Calculations on Lu3O4F (No. 36) with r2SCAN yield a crystallographic density Dx of 8.90 g cm⁻³ and a cohesive energy of 7.01 eV per atom.